Calculated properties

DFT (r2SCAN) predicts that Al2CuMnRh4 [No. 123] has a volume per atom of 13.2 Å³/atom.
DFT (r2SCAN) predicts that AuGeSr [No. 187] has an EFG Vzz (Sr) of -2.25 ×10²¹ V/m², an EFG asymmetry parameter η at the Sr site of 0.00, an absolute value of the nuclear quadrupole coupling constant of strontium of 16.6 MHz and a highest zero-field quadrupole resonance frequency of the Sr nuclei of 2.76 MHz.
r2SCAN+rVV10 predicts that Cl8NpSn2 [No. 12] has a net spin moment of 0.27 μB per atom.
DFT (r2SCAN) predicts that As2O8Pd3 [No. 2] has a second-order elastic constant C44 of 35.4 GPa, a second-order elastic constant C55 of 27.5 GPa, a second-order elastic constant C66 of 60.4 GPa, a second-order elastic constant C14 of -17.0 GPa, a second-order elastic constant C15 of 33.2 GPa and a second-order elastic constant C16 of -37.8 GPa.
DFT (r2SCAN) predicts that antiperovskite AlCDy3 has an EFG Vzz (Al) of 0.00 ×10²¹ V/m² and an EFG Vzz (C) of 0.00 ×10²¹ V/m².
DFT (r2SCAN) gives BaMg12 [No. 139] an EFG Vzz (Ba) of 3.27 ×10²¹ V/m², an EFG asymmetry parameter η at the Ba site of 0.00, an absolute value of the nuclear quadrupole coupling constant of barium of 18.7 MHz and a highest zero-field quadrupole resonance frequency of the Ba nuclei of 9.34 MHz.
DFT (r2SCAN) predicts that Ag3BaMg9 [No. 12] (remark: metallic, and in good metals electrons carry most of the heat) has a ratio of bulk modulus to shear modulus of 2.15, a longitudinal sound velocity of 4.31 km s⁻¹, a transverse speed of sound of 2.31 km s⁻¹, a Debye velocity of 2.58 km s⁻¹, a ΘD of 270 K and a minimum lattice contribution to the thermal conductivity of 0.62 W/(m·K).
DFT (r2SCAN) predicts that Ga4Sn [C2/m] has a ρλ product along the least favorable axis of 15.6 ×10⁻¹⁶ Ω m².
r2SCAN+rVV10 predicts that C2H10Ce2F10N2 [No. 15] has a mean Bader atomic volume of nitrogen of 12.6 Å³, a mean Bader atomic volume of hydrogen of 3.4 Å³, a mean Bader atomic volume of cerium of 13.8 Å³, a mean Bader atomic volume of carbon of 7.6 Å³ and a mean Bader atomic volume of fluorine of 13.5 Å³.
r2SCAN shifted to the HSE06 gap gives CaO6V2 [No. 162] a refractive index in the long-wavelength limit of 2.44, a high-frequency relative permittivity of 5.96, an index of refraction n for 589 nm light of 2.63, a static electronic birefringence of 0.291, a birefringence at a wavelength of 589 nm of 0.391 and an Abbe coefficient of 8.9.
DFT (r2SCAN) predicts that LaNiRhGe2 [I-4m2] has a net spin moment of 0.22 μB per atom.
DFT (r2SCAN) predicts that Cs2F6RbZn [No. 225] has a DOS(EF) of 0.65 per eV per atom.